When ordered CdSn0.5Ge0.5As2 (space group Ama2, No. 40) is calculated with MACE-MPA-0 (machine-learned potential), the volume is 28.5 Å³ per atom.